- 2H-aluminum monophosphide: GW (G0W0 from PBEsol) calculated smallest direct gap 3.252 eV [measured: AlP (F-43m): smallest direct gap = 3.6 eV (298 K, at zone centre)]
- rhombohedral YLaGeI2 [R3m], +2% equibiaxial strain in (0001): DFT-LDA calculated band gap 0.3 eV